formula; symmetry; case; theory; remark; result
PrSCl; P4/nmm; +1.2% shear strain between [110] and [001]; B3LYP; -; theoretical E_g 2.24 eV
Hf2NbSe6; C2/m; -; TASK; -; theoretical E_g 0.00 eV
Ba3O9Sc4; R-3; (0001) biaxial strain, ε = -1%; rigid-ion Morse (force field); -; cell volume per atom 14.4 A^3/atom
MnPtSeS3; Cm; -; DFT (LDA); -; maximum site-projected spin moment 2.780 μB
ErISe; Pmmn; +1% biaxial (001) strain at constant perpendicular cell length; r2SCAN+D3(BJ); not the ground state; total magnetic moment per atom 1.00 μB/atom
HfPd; P4/nmm; (110) biaxial strain, ε = -1.5%; DFT-PBEsol; -; cell volume per atom 17.4 A^3/atom
Co3Ir3Mo2; Pm; -; BEEF-vdW; doubtful: it includes the strain energy of another functional's geometry; enthalpy of formation -0.17 eV per atom
F6LuW; Fm-3m; -; DFT-r2SCAN; -; cell volume per atom 18.3 A^3/atom
FeIr2Co; Pmmn; +2% biaxial strain in the (001) plane; DFT-PBEsol; -; "longest Fe–neighbour distance in the first coordination sphere 2.708 Å; out-of-plane strain normal to (001) -1.394 %"
AgIr2Mg6; P-3m1; -; DFT-HSE06; without LO-TO splitting; highest Γ-point phonon frequency 333 1/cm
Ba2H3In3Sn3Sr; R3; -; MS1; -; enthalpy of formation -0.51 eV per atom
Hf2Se10Sn2Zr; P-3m1; -; HSE06+D3; -; theoretical E_g 1.10 eV